Computed values

r²SCAN gives F3 Rb2 Tl1 (space group C2/m) a shortest Rb–F bond length of 2.79 Å and a shortest Tl–F bond length of 2.80 Å.